First-principles data

V₂Pd₃Pt₃ (Fmmm, no. 69)
functional: PBEsol
cell volume per atom: 14 Å3/atom